Calculated properties

The reaction Ru(tmm)(CO)3 → C7H5O3Ru* + H* (by C-H scission; Ru(tmm)(CO)3 = tricarbonyl(trimethylenemethane)ruthenium) at a full inhibitor layer of hexafluoroacetylacetone (enol) (bound by Hhfac → C5HO2F6* + ½ H2; 2.5 per nm²) on bare ruthenium(0001) (cell footprint 1.57 nm²) was studied in r²SCAN+rVV10 (remark: the inhibitors move aside, over an unknown barrier), where its QTAIM charge of the reacting Ru atom at the transition state equals 0.12 e, its QTAIM charge of the reacting C atom at the transition state equals -0.37 e and its QTAIM charge of the reacting H atom at the transition state equals -0.01 e. Within r²SCAN+rVV10, the reaction RuCpEt(CO)2 → Ru(C5H5)(CO)2* + Et* (RuCpEt(CO)2 = dicarbonyl(cyclopentadienyl)(ethyl)ruthenium) at a full inhibitor layer of acetylacetone (enol) (bound by Hacac → C5H7O2* + ½ H2; 3.4 per nm²), less one molecule per cell, on clean (100)-oriented TiN surface (cell footprint 1.78 nm²) (remark: its electronic state is in doubt) is found to have a QTAIM charge of the reacting Ru atom at the transition state of 0.76 e and a QTAIM charge of the reacting C atom at the transition state of -0.33 e. Within r²SCAN+rVV10, the reaction C4H9S* → C4H9* + S* at a full inhibitor layer of butanethiol (bound by BuSH + OH* → C4H9S* + H2O; 3.8 per nm²) on model ruthenium native oxide, disordered RuO₂ on Ru(0001), OH density 3.8 per nm² (cell footprint 1.57 nm²) (remark: its electronic state is in doubt; one patch of a glass that a learned potential made) is found to have a QTAIM charge of the reacting Ru atom at the transition state of 1.32 e, a QTAIM charge of the reacting C atom at the transition state of -0.16 e and a QTAIM charge of the reacting S atom at the transition state of -0.32 e. Within r²SCAN+rVV10, the reaction Ru(chd)(CO)3 → Ru(CO)3* + chd* (Ru(chd)(CO)3 = tricarbonyl(1,3-cyclohexadiene)ruthenium) at a full inhibitor layer of 3-hexyne (bound by hexyne → C6H9* + ½ H2; 2.7 per nm²), less one molecule per cell, on bare copper(111) (cell footprint 1.48 nm²) (remark: the inhibitors move aside, over an unknown barrier) is found to have a QTAIM charge of the reacting Ru atom at the transition state of 0.49 e. Within r²SCAN+rVV10, the reaction Ru(tmm)(CO)3 → Ru(tmm)(CO)2* + CO* (Ru(tmm)(CO)3 = tricarbonyl(trimethylenemethane)ruthenium) at a full inhibitor layer of (dimethylamino)trimethylsilane (bound by SiMe3(NMe2) → SiC4H12N* + CH3*; 1.1 per nm²) on bare W-terminated (0001) WC (cell footprint 0.88 nm²) is found to have a QTAIM charge of the reacting Ru atom at the transition state of 0.35 e and a QTAIM charge of the reacting C atom at the transition state of 0.37 e. Within r²SCAN+rVV10, the reaction Ru(chd)(CO)2* + H2 → Ru(chd)(CO)(H2)* + CO on Ru(chd)(CO)₂*-decorated amorphous Ta₂O₅ (4.7 OH per nm²), made by Ru(chd)(CO)₃ → Ru(chd)(CO)₂* + CO (cell footprint 1.27 nm²) (remark: one patch of a glass that a learned potential made; the precursor's own reaction is doubtful; the slab has a lower form) is found to have a QTAIM charge of the reacting Ru atom at the transition state of 0.76 e and a QTAIM charge of the reacting C atom at the transition state of 1.18 e. Within r²SCAN+rVV10, the reaction Ru(tmm)(CO)3 → Ru(tmm)(CO)2* + CO* (Ru(tmm)(CO)3 = tricarbonyl(trimethylenemethane)ruthenium) at a full inhibitor layer of aniline (bound by aniline → C6H6N* + ½ H2; 2.7 per nm²) on bare tungsten(110) (cell footprint 1.48 nm²) is found to have a QTAIM charge of the reacting Ru atom at the transition state of 0.77 e and a QTAIM charge of the reacting C atom at the transition state of -0.07 e. The reaction Ru(chd)(CO)2* + H2 → RuH(CO)2(chd·H)* on amorphous MoO3 with 4.1 OH per nm² (a model of molybdenum's native oxide), carrying the product of Ru(chd)(CO)3 → Ru(chd)(CO)2* + CO (cell footprint 1.46 nm²) was studied in r²SCAN+rVV10 (remark: its electronic state is in doubt; one patch of a glass that a learned potential made; the precursor's own reaction is doubtful), where its QTAIM charge of the reacting Ru atom at the transition state equals 0.79 e and its QTAIM charge of the reacting C atom at the transition state equals -0.10 e. The reaction Ru(PhEt)* + H2 → Ru(H2)* + PhEt (with the co-reactant's H-H bond parted) on AlN(0001), with NH2 on three in four of the top Al atoms and NH3 on the rest, carrying the product of Ru(PhEt)(Et-chd) → Ru(PhEt)* + Et-chd (cell footprint 1.00 nm²) was studied in r²SCAN+rVV10 (remark: the polar slab has an unscreened field; the precursor's own reaction is doubtful), where its QTAIM charge of the reacting Ru atom at the transition state equals 0.42 e.